Q: What does time-dependent r²SCAN give for Ba2SrTi2O7 (I4/mmm)?
A: The position of the main maximum of −Im(1/ε) in TD-DFT is 29.5 eV.